DFT results

r²SCAN+rVV10 predicts that MnGa2S4 [No. 82] has a formation energy of -0.9 eV per atom.